Crystal & Symmetry & Case & Theory & Result \\
\hline
D022 NbAl3 & I4/mmm & Re substituting for Nb, 1 in 9 & HSE06 & DOS near E_F (about ±0.4 eV) 0.176 states/eV per atom \\
TiAu3Zn2 & P4/mmm & lithium substituting for zinc, 1 in 8 & r²SCAN & DOS near E_F (about ±0.4 eV) 0.432 states/eV per atom; near-E_F spin polarization 16.16 %; net spin magnetic moment per cell 4.207 Bohr magnetons; largest atomic spin magnetic moment 0.912 Bohr magnetons \\
Ag2SnSe2Te & Cm & - & vdW-DF2 & calculated HOMO-LUMO gap 0.000 eV \\
Sr3Bi2O & Cmcm & - & r2SCAN+D3(BJ) & DOS near E_F (about ±0.4 eV) 0.172 states/eV per atom \\